Ag2Fe3O2F7 in Ima2 was studied in r2SCAN+U, where its max. atomic moment equals 3.84 Bohr magnetons, its magnetisation μ0M equals 0.00 T and its E(lowest non-FM order) − E(FM) equals -247 meV per magnetic atom.
Within r2SCAN+U, Lu2CuTiO6 in P21/c is found to have a max. atomic moment of 0.55 Bohr magnetons, a magnetisation μ0M of 0.00 T and an E(lowest non-FM order) − E(FM) of -116 meV per magnetic atom.